We ran B2GP-PLYP-D3(BJ)//ωB97X-D3(BJ) on the gas-phase ion-pair formation e⁻ + SeCl(OtBu) → Se(OtBu)⁺ + Cl⁻ + e⁻ (remark: not checked against measurements) and found that its thermochemical threshold energy at 0 K is 7.16 eV. We ran ωB97M-V//ωB97X-D3(BJ) on the gas-phase dissociative electron attachment e⁻ + V(O)Et3 → V(O)Et2 + C2H5⁻ (remark: not checked against measurements) and found that its thermochemical threshold energy at 0 K is 2.17 eV.